First-principles data

A Hf atom (bonded to 6 O at 1.94 to 2.44 Å; 2.0 Å from the defect's centre; 3.4 Å into the amorphous HfO2 from the SiO2/HfO2 interface nearest the channel's upper face) at an O vacancy (charge +2; 3.5 Å into the amorphous HfO2 from the SiO2/HfO2 interface nearest the channel's upper face) in a stack of HfO2/SiO2 on Si(110) was studied in PBEsol ΔSCF on HSE06 geometries (remark: atoms' shifts narrowly missed their lab check; one small model of the interface; includes a wider rearrangement of the stack; atoms move off their sites; the defect has rebonded away from its first site; without the defect, a final state kept from drawing electrons into an empty level; a final state kept from drawing electrons into an empty level; the frozen core made Hf's shifts 21% too large in test molecules), where its Hf 4f core-level shift (CLS) referenced to the same atom in the defect-free cell equals 0.42 eV, its initial-state part of the defect-induced Hf 4f BE shift (same atom, with vs. without the defect) equals 0.45 eV and its Hf 4f chemical shift due to final-state effects, relative to the same atom in the defect-free system equals -0.03 eV.
Within hybrid DFT (HSE06), the zinc–tungsten complex (Zn_Ga–W_In) in ZnGaInO4 (space group P2/m) (Ga and Zn ordered in rows, charge +1, spin 1/2, on the In site with 6 O at a mean 2.19 Å, about C1 symmetry, nucleus: Ga with 5 O at 1.84 to 2.12 Å, 3.63 Å from the atom with the most spin) is found to have a ⁶⁹Ga quadrupolar coupling constant CQ of 29.0 MHz, a η of 0.53, a Voronoi atomic spin population ρ of 0.003 electrons, a s-orbital spin population in the atom's PAW sphere of 0.002 electrons, a net p-electron spin within the atom's projector augmented-wave sphere of 0.002 electrons and a d-projected spin magnetization within the atom's PAW sphere of 0.001 electrons.
Within RPBE ΔSCF on r²SCAN+rVV10 geometries, a C atom (in C2CoNO3; bonded to O and Co) of reacted Co(CO)3(NO) (split into C2CoNO3 (on Ir) and CO (on Ir)) on clean Ir(111) (surface concentration Γ = 0.98 nm⁻²) (remark: its lab check passed, but had no case like this; other products may be lower) is found to have a C 1s BE (vs. EF, one-point calibration to experiment) of 285.39 eV.
Within r²SCAN+rVV10, a single Na adatom on Pd(111) (remark: this method missed its lab check on metal adatoms; the slab's magnetism may be an artefact) is found to have an adsorption energy relative to the free atom (negative = bound) of -2.741 eV.
Within DFT (r2SCAN), an O atom (bonded to 2 Ga and 1 Zn; 2.97 Å from the defect) at an O vacancy holding one H (charge +1; as H on metal; the missing O was bonded to 2 Ga and 1 Zn; nearest metals Ga at 1.7 Å, Ga at 1.7 Å, Zn at 2.6 Å, Ga at 3.5 Å and Zn at 3.5 Å) in amorphous indium gallium zinc oxide with an atomic ratio of In:Ga:Zn = 2:3:1 (remark: such values missed their lab check; a learned potential made the glass; includes a lasting rearrangement of the glass) is found to have a NQCC C_Q for ¹⁷O of 5.23 MHz and a quadrupole asymmetry parameter η of 0.46.
An N atom (bonded to 2 H and N, and to Ga of the surface; donating an H bond to N; one of 2 alike) of intact adsorbed N2H4 on pristine GaN (10-10) facet (surface concentration Γ = 1.01 nm⁻²) was studied in HSE06 ΔSCF on r²SCAN+rVV10 geometries (remark: its lab check passed, but had no case like this), where its N 1s binding energy (referenced to the vacuum level of the adsorbate-free surface, calibrated to one measured line) equals 406.49 eV and its N 1s BE shift from the substrate signal equals 4.71 eV.
The sulfur–gallium complex (S_C–Ga_Si) in 4H-SiC (space group P6_3mc) (4H polytype, charge +1, on the Si site with 4 C at 1.89 to 1.90 Å and the C site with 4 Si at 1.89 Å, atom: C with 3 Si at 1.85 to 1.86 Å and 1 Ga at 1.95 Å, 1.9 Å from the defect) was studied in HSE06 ΔSCF on r²SCAN geometries (remark: such values missed their lab check), where its C 1s binding energy shift with respect to the corresponding site in the pristine bulk equals -0.06 eV and its C 1s XPS chemical shift vs. the mean of all carbon sites in the defect-free crystal equals -0.03 eV.
Within DFT (r2SCAN), an O atom (bonded to 1 In, 1 Ga and 2 Zn; 3.85 Å from the defect) at an O vacancy holding two H (charge +2; as one H on metal and a hydroxyl; the missing O was bonded to 4 In; nearest metals In at 2.2 Å, In at 2.2 Å, In at 2.5 Å, Zn at 3.0 Å and In at 3.1 Å) in amorphous indium gallium zinc oxide with an atomic ratio of In:Ga:Zn = 2:1:3 (remark: not checked against measurements; a learned potential made the glass; includes a lasting rearrangement of the glass; without the cell's charged background, about 0.2 eV higher per unit of positive charge; with the core hole its sign may differ) is found to have an initial-state chemical shift of the O 1s binding energy from its mean in the defect-free film of -0.41 eV and a defect-induced initial-state shift in the O 1s binding energy of the same atom of 0.04 eV.
Within RPBE + harmonic transition-state theory on rescaled rev-vdW-DF2 geometries and vibrations, diffusion of subsurface B toward the Mo(100) surface (from the preferred subsurface site in the top 2.15 Å to the preferred adsorption site, at 1.3 B atoms per nm²) (remark: not checked against measurements; a host atom moved far off its site; metastable, as a structure with a displaced host atom lies lower; the saddle leads to a state with a displaced host atom) is found to have a log₁₀ k (T = 200 °C, k in s⁻¹) of 7.7, a log₁₀ k (T = 300 °C, k in s⁻¹) of 8.6 and a log₁₀ k (T = 400 °C, k in s⁻¹) of 9.3.
Within DD-PBE0 on HSE06 geometries, the tin–scandium complex (Sn_Hf–Sc_Hf) in monoclinic HfO2 (space group P2_1/c) (charge 0, spin 1/2, about C1 symmetry, nucleus: Hf with 7 O at 2.04 to 2.23 Å, 2.23 Å from the atom with the most spin) is found to have a Voronoi atomic spin population ρ of -0.012 electrons.
Within PBE0-D3(BJ)/SMD//B3LYP-D4, the aqueous wet-etch step breaking the Sb-O bond of Sb(OH)2-OSb(OH)2 with H3PO4 (cluster model of the native oxide of an III-V compound of Sb) (3 additional explicit water molecules, 1 M etchant, associative mechanism) (remark: this method missed its lab check) is found to have a Gibbs free energy of activation ΔG‡ at 25 °C for the greatest climb from the reactants or any previously reached minimum of 16.9 kJ/mol and a log₁₀(k_TST/s⁻¹) per bond (25 °C, [etchant] = 1 M) of 9.8.
An ordered monolayer of the thiol C12H26S (R-SH → RS* + ½ H2, R = dodecyl) on bare ZrN(100) (4.77 molecules per nm², 1 per cell) was studied in rev-vdW-DF2 (remark: this kind of calculation missed its lab check), where its SAM thickness (uncoated surface's top atom to molecules' top atom, H atoms excluded) equals 15.7 Å.
Within DFT (r2SCAN), the substitutional Co-Ti pair (both on Cu sites) in Cu (space group Fm-3m) (cell with 108 lattice sites, actual separation 3.60 Å, nominal site separation 3.57 Å, 4 mutual host neighbours) is found to have a change in relaxation volume upon pair formation of -0.1 Å^3, a maximum displacement d_max of the host atoms of 0.05 Å, a net Bader charge of cobalt of 0.20 e, a minimum Co-Cu distance of 2.53 Å, an off-center displacement of Co of 0.01 Å and a net Bader charge of titanium of 1.39 e.
Within G0W0@ωB97X-D3(BJ)//ωB97X-D3(BJ), gaseous HNsBu2 (name: di-sec-butylamine) (remark: not checked against measurements) is found to have a binding energy of occupied level 17 counted down from the HOMO, degenerate levels counted once of 20.8 eV, a binding energy of occupied level 18 counted down from the HOMO, degenerate levels counted once of 23.2 eV, a binding energy of occupied level 19 counted down from the HOMO, degenerate levels counted once of 24.1 eV, a binding energy of occupied level 20 counted down from the HOMO, degenerate levels counted once of 25.3 eV and a binding energy of occupied level 21 counted down from the HOMO, degenerate levels counted once of 28.0 eV.
Within r²SCAN+rVV10, Pb-alloyed SrTiO3 perovskite with 2 Pb on the Sr sublattice per 8 formula units (single SQS realization in space group Pm, no external stress, a ≤ b ≤ c in the pseudocubic frame) (remark: not checked against measurements) is found to have an a-axis length of 3.894 Å, a cell length b of 3.910 Å, a c of 3.929 Å, a volume per f.u. of 59.82 Å^3, a mean interoctahedral B–X–B bond angle of 172.3 degrees and a maximum absolute deviation of the lattice angles α, β, γ from 90° of 0.1 degrees.
Within r²SCAN ΔSCF on HSE06 geometries, an O atom (bonded to 3 Si at 1.79 to 1.80 Å; 4.9 Å from the defect's centre; 4.7 Å into the amorphous SiO2 from the interface) at an O vacancy (charge +2; 2.0 Å into the amorphous SiO2 from the interface) in a stack of HfO2 (monoclinic, (001) orientation) on SiO2 (amorphous) (remark: atoms' shifts narrowly missed their lab check; one small model of the interface; atoms move off their sites) is found to have an O 1s core-level shift (CLS) referenced to the same atom in the defect-free cell of 3.06 eV.
Pt at the Σ5 (310)[001] symmetric tilt grain boundary in fcc Rh (substituting for Rh 2.9 Å from the boundary plane, one solute atom per 0.91 nm²) was studied in DFT (r2SCAN) (remark: this method missed its lab check), where its E_seg relative to a substitutional site in bulk Rh (negative if bound) equals -0.03 eV.
The ligand transfer F* + Hhfac → hfac* + HF, which hands hfac to the added Zn atom (originally bonded to 5 F) on ZnF2(110) carrying one additional ZnF2 formula unit (in-plane supercell area: 1.65 nm2) was studied in rev-vdW-DF2//r²SCAN+rVV10 (remark: not checked against measurements), where its pre-reaction adsorption energy, negative for a bound state equals -1.19 eV, its reaction energy from the separated reactants to the separated products equals -0.73 eV, its ΔE from separated reactants to adsorbed products, prior to desorption equals -1.08 eV and its desorption energy of the product molecule equals 0.35 eV.
The band of the Si-O stretch of OH bonded to Hf and Si (one mode per cell) at the reacting site after the step O-H* + HfI4 → O-HfI3* + HI on α-cristobalite SiO2(101) with a single-silanol density of 4.9 nm⁻² (slab model with a cell area of 1.6 nm²) was studied in r²SCAN+rVV10 (remark: not checked against measurements; the product may have lower forms; less sure, as it couples to atoms that were held), where its infrared intensity per cell for polarization perpendicular to the surface equals 40 km/mol.
Barium substituting for germanium (Ba_Ge) in cristobalite-like GeSe2 (space group I-42d) was studied in DD-RSH-CAM (remark: this charge state isn't settled), where its shortest Ba–Se separation, defect charge +4 equals 3.23 Å, its off-centre displacement of the Ba atom at charge +4 equals 2.32 Å, its shortest Ba–Se separation, defect charge +2 equals 3.19 Å, its off-centre displacement of the Ba atom at charge +2 equals 2.19 Å, its shortest Ba–Se separation, defect charge +1 equals 3.09 Å and its off-centre displacement of the Ba atom at charge +1 equals 2.40 Å.
Within harmonic transition-state theory on RPBE//rev-vdW-DF2, the breakup of surface-bound SiCH3 into surface-bound CH3 and Si fragments on (0001)-oriented, Si/Ti-terminated Ti5Si3 (remark: the program warned about an electronic state; the barrier may be too low, as DFT didn't follow the whole path) is found to have a log10(k1/s⁻¹), forward step, T = 200 °C of 2.4, a log10(k1/s⁻¹), forward step, T = 300 °C of 4.3, a log10(k1/s⁻¹), forward step, T = 400 °C of 5.7 and a log10 of the site-normalized backward rate constant in s⁻¹ at unit coverages, 300 °C of 1.8.
An O atom (bonded to 2 Ga at 1.77 to 1.78 Å) in amorphous Ga-Zn-O with Ga:Zn = 1:1 (defect-free, melt-quenched sample 8) was studied in LAK on r²SCAN geometries (remark: such values missed their lab check; a learned potential made the glass), where its NQCC C_Q for ¹⁷O equals -5.78 MHz.
Within r²SCAN-D4//rev-vdW-DF2, solid Fe(C7H3N2)(C5H5) (C7H3N2 has SMILES N#CC1=CC=CC1=C=[N-]) (crystalline molecular solid, P21/m symmetry, primitive-cell Z = 2) (remark: the same calculation in rev-vdW-DF2 missed its lab check on differences between like compounds; melting and decomposition are ignored; this method overstates metal-organics' vapor pressures, on average over tenfold) is found to have a common logarithm of the equilibrium vapor pressure in Pa at 25 °C of -2.6, a common logarithm of the equilibrium vapor pressure in Pa at 100 °C of 1.1, a common logarithm of the equilibrium vapor pressure in Pa at 150 °C of 2.8, a common logarithm of the equilibrium vapor pressure in Pa at 200 °C of 4.2 and a solid–vapour equilibrium temperature at 1 Torr of 402 K.
the reaction SiCl3I* → SiCl2I* + Cl* on Si/Ti-terminated C54-TiSi2(131) (axes a < b < c) was studied in harmonic transition-state theory on optB88-vdW//rev-vdW-DF2 (remark: the same calculation in rev-vdW-DF2 missed its lab check on barriers; it probably has a faster way to split; further bonds break past the saddle), where its log10 of the site-normalized backward rate constant in s⁻¹ at unit coverages, 300 °C equals -1.8 and its log10 of the reaction probability per gas-surface collision at 300 °C equals 0.0.
the aqueous oxidation of the Si-Sb bond of SiF3-SbH2 (a cluster model of antimony-doped silicon) by H2O2 (3 further explicit waters, etchant at 1 mol/L, multistep oxidation) was studied in ωB97M-V/SMD//B3LYP-D4 (remark: this method missed its lab check), where its electronic part (gas phase) of the Gibbs activation barrier at 25 °C equals -18.2 kJ/mol, its continuum solvation contribution to ΔG‡ at 25 °C equals 25.3 kJ/mol, its zero-point energy contribution to the Gibbs free energy of activation at 25 °C equals -0.5 kJ/mol, its ΔH‡_thermal (25 °C, excl. ZPE) equals -0.8 kJ/mol and its entropic component of the activation free energy (−TΔS, 25 °C) equals 54.3 kJ/mol.
Pb-alloyed SrTiO3 perovskite with 4 Pb on the Sr sublattice per 8 formula units (one quasi-random atomic arrangement, vanishing stress tensor, symmetry P42mc, pseudo-cubic axes a, b, c from shortest to longest) was studied in DFT (LDA) (remark: not checked against measurements; the cell is polar, so this may be a frozen ferroelectric's response; omits the quantum motion that keeps real SrTiO3 non-polar; includes local shifts around the defects), where its ionic contribution to the polarization based on formal charges equals 30.8 μC cm⁻².
Rhenium substituting for magnesium (Re_Mg) in MgO (total magnetization (μB): 1 for q = +4, 2 for q = +3) was studied in HISS (remark: an unsure charge correction; this method missed its lab check), where its (+4/+3) thermodynamic transition level above the valence band edge equals 0.61 eV and its (+4/+3) thermodynamic transition level below the conduction band edge equals 7.20 eV.
MgF2 (space group P4_2/mnm) (rutile-type, tension parallel to [110] (other stress components fully relaxed)) was studied in DFT (r2SCAN), where its lowest phonon frequency at 7.5% tensile strain (small-supercell wavevectors, translational modes excluded, negative if imaginary) equals 3.13 THz.
Within r²SCAN+rVV10, a C atom (bonded to 2 F and C; one of 2 alike) of intact adsorbed hexafluorobutadiene on bare anatase TiO2(101) (coverage 0.86 per nm²) (remark: at best metastable, as a reacted form is lower) is found to have an interatomic distance between bonded C and F atoms of 1.30 Å, a carbon–carbon bond length of 1.33 Å and a vertical offset Δz from the highest non-H atom of the pre-adsorption surface of 2.5 Å.
The 12 non-hydroxyl O atoms (those within 4 Å of the defect) at interstitial H (charge -1; as a hydroxyl; nearest metals Ga at 2.3 Å, Ga at 2.3 Å, Zn at 2.8 Å, Zn at 3.0 Å and In at 3.0 Å) in amorphous indium gallium zinc oxide with an atomic ratio of In:Ga:Zn = 1:2:1 was studied in DFT (r2SCAN) (remark: not checked against measurements; a learned potential made the glass; metals trap two of the electrons, and in HSE06 such forms are almost never as stable as charge +1; includes a lasting rearrangement of the glass; without the cell's charged background, about 0.2 eV higher per unit of positive charge), where its mean initial-state ΔEB(O 1s) relative to the same atoms with no defect equals -0.19 eV.
a single Zr adatom at an A step (with a square microfacet) of Al(111) was studied in r²SCAN+rVV10 (remark: the adatom is metastable, as it's lower once it enters or rearranges the surface), where its E(step foot) − E(terrace) equals -1.258 eV.
rock salt Zn0.67Mg0.33O with Ca on 16.7% of the cation sites (stress-free, one quasi-random Zn24Mg16Ca8O48 cell) was studied in DFT (LDA) (remark: the same calculation in r2SCAN+rVV10 missed its lab check), where its energy referenced to the wurtzite polymorph equals -23.4 meV per formula unit.